amorphous InGaZnO4, In atom (bonded to 5 O and 1 H; to 6 O without the defect; 2.03 Å from the defect) at an O vacancy holding two H (charge 0; as two H on metals; the missing O was bonded to 2 In, 1 Ga and 1 Zn; nearest metals Ga at 2.1 Å, In at 2.2 Å, Zn at 2.3 Å, In at 2.5 Å and Zn at 3.2 Å) by HSE06 on r2SCAN geometries (remark: such values missed their lab check, which had only other elements; a learned potential made the glass) → ¹¹⁵In nuclear quadrupole coupling constant (C_Q) 167 MHz